Calculated properties

Si₂H₆* → SiH₃SiH₂* + H* reaction on dmap-precovered (1.9 dmap/nm²) NiSi(111) with Ni/Si termination, 1.54 nm² cell, dmap: 1-dimethylamino-2-propoxide | harmonic transition-state theory on optB88-vdW//rev-vdW-DF2 (remark: the same calculation in rev-vdW-DF2 missed its lab check on clean surfaces' barriers; the layer has a lower arrangement that the search missed; the surface itself rearranges) | log10 γ (reaction probability per gas-phase collision with the surface, no blocking by the layer, 300 °C): -1.2
SiH₃N(CH₃)₂* → SiH₂N(CH₃)₂* + H* on the Si-terminated NbSi₂(101̄2) surface with 3.9 CH₃O/nm² preadsorbed, in-plane cell area 1.53 nm² | harmonic transition-state theory on r2SCAN+rVV10//rev-vdW-DF2 (remark: the same calculation in rev-vdW-DF2 missed its lab check on clean surfaces' barriers; the layer rearranges into a higher form than its reference, and a lower one may exist; may be too fast, as any rise to the separated fragments isn't counted) | log10 γ (reaction probability per gas-phase collision with the surface, no blocking by the layer, 300 °C): 0.0
reaction AlH(CH3)2* → Al(CH3)2* + H* on Al-terminated γ-TiAl(110) precovered with 7.3 Br per nm², in-plane cell area 1.37 nm² | harmonic transition-state theory on r2SCAN+rVV10//rev-vdW-DF2 (remark: the same calculation in rev-vdW-DF2 missed its lab check on clean surfaces' barriers; the layer has a lower arrangement that the search missed; the barrier may be too high, as the path starts above the reactants' lowest state; the saddle has no imaginary mode on a rigid slab; the surface itself rearranges; may include a further rebuilding of the surface; any barrier to entering the layer is left out; the slab's lower magnetic state isn't used) | log10 γ (reaction probability per gas-phase collision with the surface, no blocking by the layer, 300 °C): -0.1
splitting of surface-bound H₂O₂ into 2 surface-bound OH fragments on the (110) face of molybdenum already carrying 4.5 N(CH₃)₂ per square nanometer, in-plane cell area 1.12 nm² | harmonic transition-state theory on RPBE//rev-vdW-DF2 (remark: the layer rearranges into a higher form than its reference, and a lower one may exist; any barrier to entering the layer is left out; only an estimate, as no saddle converged) | log10 γ (reaction probability per gas-phase collision with the surface, no blocking by the layer, 300 °C): -5.6
reaction Al(CH₃)₂Cl* → Al(CH₃)Cl* + CH₃* on Al/Rh-terminated RhAl(110) precovered with 3.0 PF₃ per nm², in-plane cell area 1.01 nm² | harmonic transition-state theory on RPBE//rev-vdW-DF2 (remark: may be too fast, as any rise to the separated fragments isn't counted) | log10 γ (reaction probability per gas-phase collision with the surface, no blocking by the layer, 300 °C): -9.3
reaction Ir(EtCp)(chd)* → Ir(EtCp)* + chd* on Ir(211) precovered with 7.7 NH per nm², 1.82 nm² cell, chd: 1,3-cyclohexadiene | harmonic transition-state theory on RPBE//rev-vdW-DF2 (remark: the barrier may be too high, as the path starts above the reactants' lowest state; may be too fast, as any rise to the separated fragments isn't counted) | log10 γ (reaction probability per gas-phase collision with the surface, no blocking by the layer, 300 °C): -34.1
dissociation of adsorbed (CH₃)₃CNH₂ into adsorbed CH₃C(CH₂)(CH₃)NH₂ and H on Cl-precovered Ru(0001) (5.9 Cl atoms per nm²), in-plane cell area 1.02 nm² | harmonic transition-state theory on r2SCAN+rVV10//rev-vdW-DF2 (remark: the same calculation in rev-vdW-DF2 missed its lab check on clean surfaces' barriers; any barrier to entering the layer is left out; may be too fast, as any rise to the separated fragments isn't counted) | log10 γ (reaction probability per gas-phase collision with the surface, no blocking by the layer, 300 °C): -0.5
C₂H₂* → 2 CH* on mixed Al/Co-terminated CoAl(110) with 4.4 CO/nm² preadsorbed, in-plane cell area 0.91 nm² | harmonic transition-state theory on rev-vdW-DF2 (remark: this method missed its lab check on clean surfaces' barriers; any barrier to entering the layer is left out) | log10 γ (reaction probability per gas-phase collision with the surface, no blocking by the layer, 300 °C): 0.0
reaction Rh(EtCp)(cod)* → Rh(cod)* + (EtCp)* on Rh(111) precovered with 5.7 NH per nm², 1.57 nm² cell, cod: 1,5-cyclooctadiene | harmonic transition-state theory on RPBE//rev-vdW-DF2 (remark: any barrier to entering the layer is left out; the saddle is mainly another motion than the bond's breaking; may be too fast, as any rise to the separated fragments isn't counted) | log10 γ (reaction probability per gas-phase collision with the surface, no blocking by the layer, 300 °C): -27.1
the reaction SiH2I2* → SiHI2* + H* on Si-terminated IrSi(011) (axes b < a < c) precovered with 19.1 Ir per nm², 1.57 nm² cell | harmonic transition-state theory on RPBE//rev-vdW-DF2 (remark: the saddle has no imaginary mode on a rigid slab; the surface itself rearranges) | base-10 logarithm of the reactive sticking coefficient at 300 °C: -3.0
the reaction SiH2I2* → SiH2I* + I* on Si-terminated NiSi2(111) precovered with 8.7 Cl per nm², 1.15 nm² cell | harmonic transition-state theory on optB88-vdW//rev-vdW-DF2 (remark: the same calculation in rev-vdW-DF2 missed its lab check on clean surfaces' barriers; the barrier may be too high, as the path starts above the reactants' lowest state; the surface itself rearranges; the layer rearranges into a higher form than its reference, and a lower one may exist) | log10 γ (reaction probability per gas-phase collision with the surface, no blocking by the layer, 300 °C): -23.1
decomposition of SiH₃N(CH₃)₂* to N(CH₃)₂* + SiH₃* on C54-structured TiSi₂(111) with Si termination and a precoverage of 17.6 Ti/nm², in-plane cell area 1.36 nm² | harmonic transition-state theory on RPBE//rev-vdW-DF2 (remark: the program warned about an electronic state; may be too fast, as any rise to the separated fragments isn't counted) | base-10 logarithm of the reactive sticking coefficient at 300 °C: 0.0
H elimination from adsorbed SiH₂I₂ to adsorbed SiHI₂ on Si-terminated RhSi(011) (MnP-type, lattice axes b < a < c) carrying 10.1 F/nm², in-plane cell area 1.58 nm² | harmonic transition-state theory on RPBE//rev-vdW-DF2 (remark: the layer has a lower arrangement that the search missed; the barrier may be too high, as the path starts above the reactants' lowest state; the surface itself rearranges; counts from the reactant's rearranged layer; the top may be too high, as its layer is in a higher form than the reactant's; may include a further rebuilding of the surface) | log10 γ (reaction probability per gas-phase collision with the surface, no blocking by the layer, 300 °C): -26.2
the reaction SiHCl3* → SiHCl2* + Cl* on Si-terminated tetragonal MoSi2(112) precovered with 8.1 CO per nm², 1.24 nm² cell | harmonic transition-state theory on optB88-vdW//rev-vdW-DF2 (remark: the same calculation in rev-vdW-DF2 missed its lab check on clean surfaces' barriers; the layer has a lower arrangement that the search missed; the barrier may be too high, as the path starts above the reactants' lowest state; the surface itself rearranges; counts from the reactant's rearranged layer; the top may be too high, as its layer is in a higher form than the reactant's; may include a further rebuilding of the surface; a lower path, on which other bonds change too, may exist; may be too fast, as any rise to the separated fragments isn't counted) | log10 γ (reaction probability per gas-phase collision with the surface, no blocking by the layer, 300 °C): -13.0
surface reaction Al(CH₃)₂Cl(a) → Al(CH₃)Cl(a) + CH₃(a) on Al-terminated Al₃Ta(110) with Cl preadsorbed at 8.6 atoms nm⁻², in-plane cell area 1.4 nm² | harmonic transition-state theory on rev-vdW-DF2 (remark: this method missed its lab check on clean surfaces' barriers; the layer has a lower arrangement that the search missed; the surface itself rearranges; may include a further rebuilding of the surface; no saddle, and the path may rise further; may be too fast, as any rise to the separated fragments isn't counted) | log10 γ (reaction probability per gas-phase collision with the surface, no blocking by the layer, 300 °C): -14.0
the reaction Al(CH3)2Cl* → Al(CH3)2* + Cl* on Al-terminated RuAl(100) precovered with 13.0 F per nm², 1.07 nm² cell | harmonic transition-state theory on optB88-vdW//rev-vdW-DF2 (remark: the same calculation in rev-vdW-DF2 missed its lab check on clean surfaces' barriers; the layer rearranges into a higher form than its reference, and a lower one may exist; any barrier to entering the layer is left out; may be too fast, as any rise to the separated fragments isn't counted) | log10 γ (reaction probability per gas-phase collision with the surface, no blocking by the layer, 300 °C): 0.0
reaction Ru(CO)4* → Ru(CO)3* + CO* on Ru/Si-terminated CsCl-type RuSi(110) precovered with 4.1 CO per nm², in-plane cell area 0.97 nm² | harmonic transition-state theory on RPBE//rev-vdW-DF2 (remark: the barrier may be too high, as the path starts above the reactants' lowest state; the saddle has no imaginary mode on a rigid slab; may be too fast, as any rise to the separated fragments isn't counted) | log10 γ (reaction probability per gas-phase collision with the surface, no blocking by the layer, 300 °C): -0.1
SiCl₄* → SiCl₃* + Cl* on the Si-terminated CoSi₂(111) surface with 6.3 CH₂CHCH₂/nm² preadsorbed, in-plane cell area 1.12 nm² | harmonic transition-state theory on r2SCAN+rVV10//rev-vdW-DF2 (remark: the same calculation in rev-vdW-DF2 missed its lab check on clean surfaces' barriers; the barrier may be too high, as the path starts above the reactants' lowest state; the surface itself rearranges; the layer rearranges into a higher form than its reference, and a lower one may exist; the search may have missed a lower arrangement of the layer; the barrier may be too low, as DFT didn't follow the whole path; may be too fast, as any rise to the separated fragments isn't counted) | log10 γ (reaction probability per gas-phase collision with the surface, no blocking by the layer, 300 °C): -22.2